* amorphous InGaZnO4, O atom (bonded to 1 In, 1 Ga and 1 Zn; to 1 In, 1 Ga and 2 Zn without the defect; 3.19 Å from the defect) at an O vacancy holding one H (charge -1; as H on metal; the missing O was bonded to 1 Ga and 2 Zn; nearest metals Ga at 1.7 Å, Zn at 1.9 Å, Zn at 2.1 Å, Ga at 3.2 Å and Ga at 3.6 Å): r2SCAN (remark: such values missed their lab check; a learned potential made the glass; it may ionize in a larger cell; metals trap two of the electrons, and in HSE06 such forms are almost never as stable as charge +1) ¹⁷O QCC (C_Q) 5.43 MHz, quadrupolar asymmetry 0.16